r²SCAN+rVV10 gives a slab model of the orthorhombic Pca21 HfO<sub>2</sub> (011) surface (free-standing, 8 cation layers) (polarization along c, 2 F⁻ adsorbed on the positive surface and 2 O replaced by F on the negative surface per 37 Å² cell) (remark: not checked against measurements; it may have no barrier to the lower form; only metastable) an average M–F_2c bond length on the negative polar face of 2.19 angstrom, an average net Bader charge of F with 2 cation neighbors at the P− surface of -0.78 e, an average M–F_3c bond length on the negative polar face of 2.32 angstrom, an average net Bader charge of F with 3 cation neighbors at the P− surface of -0.81 e, an average M–O_2c bond length on the negative polar face of 1.99 angstrom and an average net Bader charge of O with 2 cation neighbors at the P− surface of -1.25 e.
r²SCAN+rVV10 gives a free-standing (111) film of 8 cation layers cut from polar orthorhombic (Pca21) Hf0.5Zr0.5O2 (polar axis c, Hf and Zr in alternate planes, with 4 × (O replaced by 2 F) on each face per 45 Å² cell) (remark: not checked against measurements) a mean bond length of F bound to 2 cations (inside the film) of 2.15 Å and a mean Bader charge of F bound to 2 cations (inside the film) of -0.79 e.